First-principles data

* amorphous ZrO2, La on Zr's site, mean over sites: HSE06 (remark: this method missed its lab check; a learned potential made the glass) vertical transition level (0 → -1) relative to the valence band maximum 2.67 eV, 0 → -1 charge transition level below the conduction band bottom, atoms fixed in the relaxed structure of charge state 0 2.53 eV
* amorphous Al50N50, substitutional C impurity at the N site, site average: HSE06 (remark: this method missed its lab check in oxides; a learned potential made the glass) vertical transition level (+2 → +1) relative to the valence band maximum 1.77 eV, +2 → +1 charge transition level below the conduction band bottom, atoms fixed in the relaxed structure of charge state +2 1.76 eV, vertical transition level (0 → -1) relative to the valence band maximum 2.44 eV, 0 → -1 charge transition level below the conduction band bottom, atoms fixed in the relaxed structure of charge state 0 1.07 eV, vertical transition level (-1 → 0) relative to the valence band maximum 0.57 eV, -1 → 0 charge transition level below the conduction band bottom, atoms fixed in the relaxed structure of charge state -1 2.97 eV
* amorphous InGaZnO4, interstitial N atom (N_i), arithmetic mean over sites: HSE06 (remark: this method missed its lab check; a learned potential made the glass; only 1 of 6 sites gave a value) vertical transition level (+1 → 0) relative to the valence band maximum 3.13 eV, +1 → 0 charge transition level below the conduction band bottom, atoms fixed in the relaxed structure of charge state +1 -0.36 eV, vertical transition level (0 → -1) relative to the valence band maximum 3.75 eV, 0 → -1 charge transition level below the conduction band bottom, atoms fixed in the relaxed structure of charge state 0 -1.13 eV
* amorphous Si40N40O20, substitutional Ti impurity at the Si site, site average: HSE06 (remark: this method missed its lab check in oxides; a learned potential made the glass; only 1 of 6 sites gave a value) vertical transition level (+1 → 0) relative to the valence band maximum 1.51 eV, +1 → 0 charge transition level below the conduction band bottom, atoms fixed in the relaxed structure of charge state +1 3.27 eV
* amorphous Hf2Si2O5N2, interstitial C, mean over sites: HSE06 (remark: this method missed its lab check in oxides; a learned potential made the glass) vertical transition level (+1 → 0) relative to the valence band maximum 3.64 eV, +1 → 0 charge transition level below the conduction band bottom, atoms fixed in the relaxed structure of charge state +1 0.74 eV, vertical transition level (0 → +1) relative to the valence band maximum 0.75 eV, 0 → +1 charge transition level below the conduction band bottom, atoms fixed in the relaxed structure of charge state 0 3.64 eV, vertical transition level (-1 → 0) relative to the valence band maximum 1.19 eV, -1 → 0 charge transition level below the conduction band bottom, atoms fixed in the relaxed structure of charge state -1 3.19 eV
* hydrogenated amorphous silicon, with 10% H, substitutional Al impurity at the Si site, site average: HSE06 (remark: this method missed its lab check in oxides; a learned potential made the glass; only 2 of 6 sites gave a value) vertical transition level (0 → -1) relative to the valence band maximum 0.83 eV, 0 → -1 charge transition level below the conduction band bottom, atoms fixed in the relaxed structure of charge state 0 0.82 eV
* amorphous O66.67Ti33.33, substitutional Cu impurity at the Ti site, site average: HSE06 (remark: this method missed its lab check; a learned potential made the glass; often inside a band) vertical transition level (-2 → -3) relative to the valence band maximum 4.46 eV, -2 → -3 charge transition level below the conduction band bottom, atoms fixed in the relaxed structure of charge state -2 -0.22 eV
* amorphous Ta2O5, P on O's site, mean over sites: HSE06 (remark: this method missed its lab check; a learned potential made the glass; only 2 of 6 sites gave a value) vertical transition level (+1 → 0) relative to the valence band maximum 4.73 eV, +1 → 0 charge transition level below the conduction band bottom, atoms fixed in the relaxed structure of charge state +1 0.10 eV
* amorphous O45.45Si36.36N18.18, F interstitial defect, site average: HSE06 (remark: this method missed its lab check in oxides; a learned potential made the glass; HSE06 spreads holes too much in silica; only 1 of 6 sites gave a value) vertical transition level (-1 → 0) relative to the valence band maximum 0.24 eV, -1 → 0 charge transition level below the conduction band bottom, atoms fixed in the relaxed structure of charge state -1 5.71 eV
* amorphous N57.14Si42.86, substitutional H impurity at the N site, site average: HSE06 (remark: this method missed its lab check in oxides; a learned potential made the glass; only 2 of 6 sites gave a value) vertical transition level (-1 → 0) relative to the valence band maximum 2.57 eV, -1 → 0 charge transition level below the conduction band bottom, atoms fixed in the relaxed structure of charge state -1 1.63 eV
* amorphous HfO2, Ir on Hf's site, mean over sites: HSE06 (remark: this method missed its lab check; a learned potential made the glass) vertical transition level (+1 → 0) relative to the valence band maximum 3.05 eV, +1 → 0 charge transition level below the conduction band bottom, atoms fixed in the relaxed structure of charge state +1 2.57 eV, vertical transition level (0 → +1) relative to the valence band maximum 0.75 eV, 0 → +1 charge transition level below the conduction band bottom, atoms fixed in the relaxed structure of charge state 0 4.87 eV, vertical transition level (0 → -1) relative to the valence band maximum 3.56 eV, 0 → -1 charge transition level below the conduction band bottom, atoms fixed in the relaxed structure of charge state 0 2.06 eV
* amorphous Al42.86O42.86N14.29, substitutional Ti impurity at the Al site, site average: HSE06 (remark: this method missed its lab check in oxides; a learned potential made the glass) vertical transition level (+1 → 0) relative to the valence band maximum 3.98 eV, +1 → 0 charge transition level below the conduction band bottom, atoms fixed in the relaxed structure of charge state +1 0.59 eV, vertical transition level (0 → +1) relative to the valence band maximum 1.42 eV, 0 → +1 charge transition level below the conduction band bottom, atoms fixed in the relaxed structure of charge state 0 3.15 eV, vertical transition level (-1 → 0) relative to the valence band maximum 3.00 eV, -1 → 0 charge transition level below the conduction band bottom, atoms fixed in the relaxed structure of charge state -1 1.56 eV